α-cristobalite SiO2(101) with 4.9 single silanols per nm², reaction O-H* + SiH2I2 → O-SiH2I* + HI (first ligand exchange), 1.63 nm² cell by r2SCAN+rVV10 => Bader charge of the reacting O atom at the transition state -1.55 e, Bader charge of the reacting H atom at the transition state 0.66 e, Bader charge of the reacting Si atom at the transition state 2.61 e, Bader charge of the reacting I atom at the transition state -0.58 e
amorphous HfO$_2$ film surface with an areal OH density of 6.7/nm², reaction Hf(NMe2)4 → HfC8H24N4(H)* (in which the surface's O-H bond parts, with what it took from the surface in brackets; Hf(NMe2)4 = tetrakis(dimethylamido)hafnium) at a full inhibitor layer of 3-hexyne (bound by hexyne + H* → C6H11*; 2.5 per nm²), less one molecule per cell,, 1.19 nm² supercell by r2SCAN+rVV10 (remark: an unconfirmed saddle; one patch of a glass that a learned potential made) => Bader charge of the reacting O atom at the transition state -1.34 e, Bader charge of the reacting H atom at the transition state 0.56 e, Bader charge of the reacting N atom at the transition state -1.25 e
amorphous Al$_2$O$_3$ film surface with an areal OH density of 7.2/nm², reaction OH* + benzotriazole → C6H4N3* + H2O, 1.11 nm² supercell by r2SCAN+rVV10 (remark: one patch of a glass that a learned potential made; other bonds change too; the slab has a lower form) => Bader charge of the reacting O atom at the transition state -1.34 e, Bader charge of the reacting H atom at the transition state 0.59 e